La-Pt-Au compound LaPtAu in #12
functional: r2SCAN+rVV10
magnetic moment per atom: 0.00 μB per atom